Q: What does r²SCAN give for Sc2Os (#140)?
A: The computed band gap is 0.00 eV.

Q: What does HSE06 give for La2ZnSiN4 (I-4)?
A: The computed band gap is 2.99 eV.

Q: What does HSE06 give for KMg2Al2SbTe4 (C2)?
A: The computed band gap is 2.62 eV.

Task: estimate the HSE06 with spin-orbit coupling result for Bi2MgTe4 (#12).
Answer: computed band gap 0.85 eV

Q: What does HSE06 give for La2SnO (#129)?
A: The computed band gap is 0.00 eV.

Q: What does r²SCAN give for NiPt2PbSb2 (#194)?
A: The computed band gap is 0.00 eV.

Task: estimate the G0W0 from HSE06 with spin-orbit coupling result for cadmium oxyorthosilicate (Cd3SiO5) (#129) (start: HSE06).
Answer: computed band gap 3.33 eV

Q: What does an optimally tuned hybrid with spin-orbit coupling give for CdBe4Te5 (#119)?
A: The computed band gap is 2.63 eV.

Q: What does r²SCAN give for VWMnFe3Al2 (R3m)?
A: The computed band gap is 0.00 eV.

Task: estimate the r²SCAN result for Cu4GeS4 (#14).
Answer: computed band gap 0.55 eV

Task: estimate the HSE06 result for Ba4Ti11O26 (#1).
Answer: computed band gap 4.18 eV

Q: What does HSE06 give for YCuOTe (P4/nmm)?
A: The computed band gap is 2.13 eV.

Task: estimate the r2SCANh result for cubic strontium tin oxide (#221).
Answer: computed band gap 3.20 eV
When SrSnO3 (perovskite, Pnma) is measured, the optical gap is 4.06 eV.

Task: estimate the r²SCAN result for Ti2VSnC2Sb (#156).
Answer: computed band gap 0.00 eV

Q: What does HSE06 give for La5Ge2Te2 (#64)?
A: The computed band gap is 0.00 eV.

Task: estimate the HSE06 result for Hf2S3 (C2/m).
Answer: computed band gap 0.00 eV